Computed values

| Crystal | Case | Functional | d(In-As) of the new bond, product [angstrom] | d(C-As) of the new bond, product [angstrom] |
|---|---|---|---|---|
| clean GaAs(001)-c(4×4)β | reaction In(CH3)3(g) → In(CH3)2* + CH3* (dissociative adsorption) at the two atoms of one dimer (bare As and bare As), the dimer is the middle one of its block, 1.28 nm² cell | r2SCAN+rVV10 | 2.68 | 1.96 |